Computed values

Within DFT (r2SCAN), P-doped a-Co0.50Si0.50/Si contact sample 1 (dopant on Si site 2, layer 2, coordination: 1 Co + 4 Si) is found to have a dopant-induced volume change ΔV of -0.851 Å^3, a residual energy after dopant removal of -7e-05 eV and an absolute residual volume change after dopant removal of 0.028 Å^3.
the S jump between two O neighbors of Si⁴⁺ around site 128 in oxygen-deficient amorphous SiO2 (one O vacancy, Si-O-Si = 166° and 131°) was studied in r²SCAN (VASP, relaxed, arrangements: 3, force limit: 0.01), where its reaction energy of the hop equals -0.240 eV.
a 2-fold supercell of the (10-11) ruthenium grain boundary with boron occupying interstice 1 was studied in DFT (r2SCAN), where its grain boundary excess volume equals 0.329 angstrom and its specific resistance AR equals 0.544 fΩ m².
the As impurity occupying Si site 7 in layer 2 of an amorphous Ti0.50Si0.50 contact to Si (2 Ti and 4 Si neighbors, wide sample 1) was studied in r²SCAN (VASP, unrelaxed), where its segregation energy relative to the bulk equals -0.44 eV and its electron SBH shift equals -0.083 eV.
Within DFT (r2SCAN), a (11-23) grain boundary in Ru with its roomy atom taken out and O for its tight atom is found to have an E_seg per defect of -1.26 eV, a GB energy of 2.03 J/m2 and a grain boundary excess volume of 0.781 angstrom.
Within LDA (SIESTA, on a learned potential's structure, single-ζ), the O-doped Mo Σ13(320) GB (interstitial site 1) is found to have a specific resistance AR of 0.762 fΩ m².
the vacancy-containing Mo Σ9(221) GB (host atom missing from the site with large free volume) was studied in PET-MAD (a learned potential), where its E_seg per defect equals -0.0949 eV, its GB energy equals 3.38 J/m2 and its grain boundary excess volume equals 0.737 angstrom.
Within the mean of r²SCAN and BEEF-vdW, an oxygen adlayer on a Re(0001) slab strained by +1% is found to have an adsorption energy of atomic oxygen at 1/4 monolayer coverage of -3.63 eV and an energy change ΔE for reversing the order of the top two layers beneath an oxygen adlayer of 0.00 eV/atom.
Within DFT (r2SCAN), a Σ5(210) boundary in copper modeled in a 2-fold cell with an interstitial carbon impurity at site 1 is found to have an E_seg per defect of -0.89 eV, a GB energy of 0.51 J/m2, a grain boundary excess volume of 0.447 angstrom and a specific resistance AR of 0.403 fΩ m².
Within a tunnelling model on HSE06 + SOC, Al-doped a-Ti0.62Si0.38/Si contact sample 2 (dopant on Si site 2, layer 1, coordination: 3 Ti + 4 Si) is found to have a log₁₀ of the contact resistance-area product in Ω·cm² of -8.76.
Within CCSD(T) at the basis limit, the insertion of CHCl into H3Si-SiH3 is found to have an insertion barrier relative to separated reactants of 4.06 kJ/mol, an energy of reaction of -383.92 kJ/mol and a singlet-triplet energy gap ΔEST of the attacker of 30.59 kJ/mol.
O/Pt(1 ML)/Pd(111) (ε = +3.2%) was studied in the mean of r²SCAN and BEEF-vdW, where its adsorption energy of atomic oxygen at 1/4 monolayer coverage equals -1.43 eV and its energy change ΔE for reversing the order of the top two layers beneath an oxygen adlayer equals -0.086 eV/atom.
Si diffusion via the O–Si⁴⁺–O path around site 110 in a-SiO2 model B (∠Si–O–Si = 144°, 135°) was studied in r²SCAN (CP2K, relaxed), where its ΔEf referenced to the same atom in the Si crystal equals 4.81 eV.
the Sb-doped a-Ti0.50Si0.50/Si contact (sample 7, dopant on Si site 1 in plane 3, with 4 Si neighbors) was studied in DFT (r2SCAN), where its dopant-induced volume change ΔV equals 8.40 Å^3, its residual energy after dopant removal equals 0.00051 eV and its absolute residual volume change after dopant removal equals 0.051 Å^3.
In for Si in plane 4 (site 1, with 4 Si as neighbours) at a contact of amorphous Mo0.33Si0.67 on Si, sample 2 was studied in DFT (r2SCAN), where its dopant-induced volume change ΔV equals 9.73 Å^3, its residual energy after dopant removal equals -0.00055 eV and its absolute residual volume change after dopant removal equals 2.5 Å^3.
O_ads on Ir/Pd(111) capped with one monolayer of Re (strain = -4.9%) was studied in r²SCAN (our DFT code, four layers), where its adsorption energy of atomic oxygen at 1/4 monolayer coverage equals -3.25 eV and its differential O adsorption energy from 1/4 to 1/2 ML equals -3.20 eV.
Within the mean of r²SCAN and BEEF-vdW, the oxygen left on a one-atom-thick rhodium overlayer on the (111) face of platinum by an exposure of 30 L to O2 at 200 K is found to have a differential E_ads(O) at final coverage of -1.60 eV and an average O adsorption energy of -2.03 eV.
As for Si in plane 4 (site 1, with 4 Si as neighbours) at a contact of amorphous Ni0.50Si0.50 on Si, sample 1 was studied in DFT (r2SCAN), where its dopant-induced volume change ΔV equals 2.20 Å^3, its residual energy after dopant removal equals 0.00024 eV and its absolute residual volume change after dopant removal equals 0.22 Å^3.
Within r²SCAN (VASP, free layers: 4, k points: 16, layers: 7), O on Al–Ir–Al(111) is found to have an adsorption energy of atomic oxygen at 1/4 monolayer coverage of -4.84 eV and an adsorption-induced work-function shift ΔΦ at θ = 1/4 ML of 0.18 eV.
Within HSE06 + SOC, P for Ge in plane 3 (site 1, with 4 Ge as neighbours) at a contact of amorphous Ni0.50Ge0.50 on Ge, sample 3 is found to have a segregation energy relative to the bulk of -0.73 eV and an electron SBH shift of -0.591 eV.
Within r²SCAN (CP2K, on a learned potential's structure, mesh ang: 28, transmission mesh ang: 130), a (10-13) grain boundary in Ru with C in hole 3 is found to have a specific resistance AR of 0.51 fΩ m².
the insertion of B(OCH3) into H3C-SiH3 was studied in CCSD(T) (PySCF, basis: def2-TZVPD), where its singlet-triplet energy gap ΔEST of the attacker equals 286.50 kJ/mol.
Within r²SCAN (our DFT code, unrelaxed, k points: 4), Ga for Ge in plane 1 (site 3, with 1 Ti, 2 Ge and 1 Si as neighbours) at a contact of amorphous Ti0.33(Si,Ge)0.67 on Si0.5Ge0.5, sample 2 is found to have a segregation energy relative to the bulk of -0.09 eV and an electron SBH shift of 0.164 eV.
oxygen on a monolayer of Ir on Ru on Rh(111) at +2% strain was studied in BEEF-vdW (Quantum ESPRESSO, free layers: 2, k points: 12, layers: 4), where its adsorption energy of atomic oxygen at 1/4 monolayer coverage equals -1.49 eV and its adsorption-induced work-function shift ΔΦ at θ = 1/4 ML equals 0.21 eV.